Simulation summary

With r2SCAN+rVV10, we obtain for the etch step (*Si)3SiF + F(g) → (*Si)2SiF2 + *Si• (F• breaking the Si-Si back bond) on Si(111) with a full layer of H, one on each top Si atom (cell area 1.15 nm²) an equilibrium length of the newly formed Si-F bond in the optimized product structure of 1.61 Å.